BHN(C(CH₃)(NCH₃))(CH₃)(ads) on Co(0001) | rev-vdW-DF2 | longest nitrogen-carbon bond length in the adsorbate 1.48 angstrom | internal C-C bond length of the adsorbate 1.52 angstrom
BH2N(C(CH3)(NCH3))(CH3) adsorbed on Ru(10-15) | rev-vdW-DF2 | longest nitrogen-carbon bond length in the adsorbate 1.49 angstrom | internal C-C bond length of the adsorbate 1.51 angstrom